Simulation summary

At the r²SCAN+rVV10 level, a free-standing (100) film of 6 cation layers cut from polar orthorhombic (Pca21) HfO2 (polar axis c, 1×2 cell, bare, doped with 1 La for Hf and 1 F for O per 51 Å² cell, dopants in the outermost cation layer) (remark: this method missed its lab check; the doped film is only metastable) shows a La segregation energy with respect to the middle of the slab (negative values favour segregation) of -2.627 eV per La.

According to HSE06, substitutional Mn on the Ti site in rutile (titanium(IV) oxide) (spin-polarized, total moment 3 μB at charge state 0 and 4 μB at charge state -1) (remark: depends on the cell's size) has a mass-weighted atomic displacement between the relaxed 0 and -1 charge states of 2.86 amu^½ Å and a largest shift in atomic position between the relaxed 0 and -1 charge states of 0.17 Å.

At the PBEsol on HSE06 geometries level, substitutional Ca on the Hf site in monoclinic hafnium(IV) oxide (defect charge -1, electron spin 1/2, point symmetry ~C1) (remark: this charge is never the stable one) shows a sum of Ca atomic spin populations of 0.00 electrons, a sum of Hf atomic spin populations of -0.04 electrons and a sum of O atomic spin populations of 1.04 electrons.

At the LAK on r²SCAN geometries level, an O atom (bonded to 1 In and 3 Zn; 2.90 Å from the defect) at interstitial H (charge +1; as a hydroxyl; nearest metals Zn at 2.4 Å, Zn at 2.5 Å, Zn at 2.7 Å, In at 2.8 Å and Zn at 3.0 Å) in amorphous In-Zn oxide (In:Zn = 1:3) (remark: such values missed their lab check; a learned potential made the glass) shows a ¹⁷O NMR quadrupolar coupling parameter C_Q of 1.90 MHz.

At the r²SCAN+rVV10 level, the band of the bend of OH bonded to Si (mixed with the Si-O stretch of OH bonded to Si; one mode per cell) at the reacting site after the step H2O(g) → OH* + H* (at the two atoms of one dimer (bare Si and bare Si)) on pristine Si(001)(2×1) (in-plane cell area of 2.4 nm²) (remark: not checked against measurements; the product may have lower forms) shows an infrared intensity per cell for polarization perpendicular to the surface of 85 km/mol.

According to r²SCAN+rVV10, the reaction Y-O + HCl → Y-Cl + H-O of one molecule with one Y-O bond in amorphous Y2O3 network (site picked for a low product: 2.27 Å bond, attacked Y coordinated by 7 O, leaving O coordinated by 4 Y at 93°, 123°, 133° to the bond) (remark: a learned potential made the glass; the molecule falls apart with no barrier; the attacked bond doesn't fully break) has a calculated supercell band gap at Γ in the product state of 4.01 eV.

According to rev-vdW-DF2, hydrogen loss from adsorbed CH3OH (CH3OH* → CH2OH* + H*) on the Rh(111) slab carrying 1.9 preadsorbed C5H4Me groups per nm² (in-plane cell area 1.57 nm²) (remark: not checked against measurements) has a ΔE of reaction with adsorbates at infinite separation of -0.12 eV.

According to HSE06 on r²SCAN+rVV10 geometries, Hf0.5Zr0.5O2, polar orthorhombic phase (Pca21) ((011) layer, 0% biaxial strain, one quasi-random Hf16Zr16O64 structure, lowest polarization-inversion path found with no constraint on the path, 32 formula units) has a calculated VBM–CBM gap (at the transition state) of 5.76 eV.

At the optB88-vdW//rev-vdW-DF2 level, the reaction AlH3(N(CH3)3)* → AlH3* + N(CH3)3* on Al-terminated θ-CuAl2(001) precovered with 2.2 hfac per nm² (1.83 nm² cell, hfac: hexafluoroacetylacetonate) (remark: the same calculation in rev-vdW-DF2 missed its lab check on clean surfaces' barriers; the layer has a lower arrangement that the search missed; the surface itself rearranges; counts from the reactant's rearranged layer; the search may have missed a lower arrangement of the layer; no saddle, and the path may rise further) shows an E_a,app along the proposed path (gas-phase reactant as reference) of -1.17 eV.

According to HSE06 ΔSCF on r²SCAN geometries, a Zn atom (neighbours O at 1.94, 1.96, 2.01 and 2.10 Å; nearest metal Zn at 2.90 Å; 2.44 Å from the defect) at interstitial H (charge +1; as a hydroxyl; nearest metals Zn at 2.4 Å, Zn at 2.4 Å, In at 2.5 Å, In at 2.6 Å and In at 2.7 Å) in amorphous In-Ga-Zn oxide (In:Ga:Zn = 2:1:3) (remark: not checked against measurements; a learned potential made the glass; without the cell's charged background, about 0.2 eV higher per unit of positive charge) has a Zn 2p binding energy relative to the average for zinc in the defect-free film of 0.34 eV.

According to DD-PBE0, oxygen interstitial (O_i) in amorphous InGaZnO4 (at a site where it rests at charge 0 as a peroxide ion, with O bonded to Ga at 2.00 Å, Zn at 2.28 Å, and O bonded to Ga at 1.93 Å, Zn at 2.14 Å, In at 2.43 Å, Fermi level at the conduction band minimum, against ½O2) (remark: a learned potential made the glass; not checked against measurements, and a related check on crystals missed; a single hole may be bound too weakly; one site in one model) has an E_f (q = -1) of -0.42 eV.

According to r2SCAN, F in an interstitial site at the (10-12) twin boundary of WC-structured TaN (best interstitial site found, one segregated atom per 0.69 nm² of boundary plane) (remark: not checked against measurements) has an E_seg relative to a bulk TaN interstitial site (negative = bound) of -3.39 eV.

At the r²SCAN+rVV10 + spin-orbit coupling level, atomic nickel adsorbed on suspended monolayer 2H-WSe2 subjected to 4% equibiaxial tension (remark: the same atoms are lower as another defect; such values missed their lab check) shows a (+/0) donor level above the valence band of -0.25 eV, a (+/0) donor level below the conduction band of 1.21 eV and a (+1/0) transition level referenced to vacuum of -5.51 eV.

According to rev-vdW-DF2, the reaction AlH(CH3)2* → AlH(CH3)* + CH3* on Al-terminated Al3Ti(110) precovered with 10.0 Cl per nm² (1.4 nm² cell) (remark: this method missed its lab check on clean surfaces' barriers; the surface itself rearranges; an adsorbed state may be short-lived; the layer has a lower arrangement that the search missed; may include a further rebuilding of the surface; only an estimate, as no saddle converged) has an E_TS − E_IS, with the adsorbed reactant as initial state of 1.08 eV.

At the r²SCAN+rVV10 on rev-vdW-DF2 geometries level, an ordered monolayer of the phosphonic acid C11H23O3P (R-PO(OH)2 → RPO3H* + ½ H2, R = undec-10-enyl) on bare (100)-oriented TiN surface (areal density 3.74 nm⁻², 1-molecule supercell) (remark: not checked against measurements) shows a ΔE_rxn per molecule (vs uncoated surface + gas, negative if favourable) of -4.24 eV and a work function of the bare surface of 2.80 eV.

According to r2SCAN, Ni on Al's site in Al8SbAs7 [F-43m] (an ordered alloy, on the 16e site with 3 As + 1 Sb neighbours at a mean 2.49 Å) (remark: this charge state isn't settled) has a net atomic charge of Ni from Bader analysis, defect charge state +1 of 0.13 e and a net atomic charge of Ni from Bader analysis, defect charge state 0 of 0.22 e.